Computed values

Calculations on polar orthorhombic HfO2 (space group 29) with cation-site Gd at 6.25% and compensating O vacancies on 1.56% of the O sublattice ((111) growth plane, -3% biaxial strain, disorder represented by a single quasi-random Hf30Gd2O63 supercell) with r²SCAN+rVV10 yield a Born effective charge Z* of Gd (average) of 4.05 e, a Born effective charge Z* of Hf (average) of 5.18 e and a Born effective charge Z* of O (average) of -2.59 e.